Computed values

R3m-phase InGaZnO4 doped on the In site at Nb/(Nb + In) = 11.1 at.% (1.4×10²¹ Nb atoms/cm³), crystal with Ga and Zn in separate layers, periodic array of neutral dopants, at the undoped r2SCAN lattice, site symmetry m, no spin-orbit coupling
functional: r²SCAN
remark: not checked against measurements; another form is close in energy, and other methods may prefer it
mean energy of the lowest minority-spin Nb d level in the conduction band (above the valence band edge): 3.63 eV
bottom of the lowest minority-spin Nb d level in the conduction band (above the valence band edge): 3.50 eV
top of the lowest minority-spin Nb d level in the conduction band (above the valence band edge): 3.80 eV
filling of the lowest minority-spin Nb d level in the conduction band: 0.0 %
share on Nb of the lowest minority-spin Nb d level in the conduction band: 66 %